Computed values

Compound, Symmetry, System, Method, Remark, Result
Cu3AlS4, "I-42m, No. 121", "uniaxial ε_[001] = +2.25%, ε_⊥ = 0", PBEsol+DMFT, -, calculated band gap 0.00 eV
PbMg3SeTe3, "Pmm2, No. 25", -, r2SCAN+rVV10, -, cell volume per atom 34.6 Å3/atom
ZrSb2O6F2, "P-3m1, No. 164", -, SevenNet-0+D3(BJ) (machine-learned potential), without LO-TO splitting, top zone-centre optical mode 893 cm⁻¹
ZrVSi2O7, "C2, No. 5", -, HSE06, -, electron effective mass 2.12 mₑ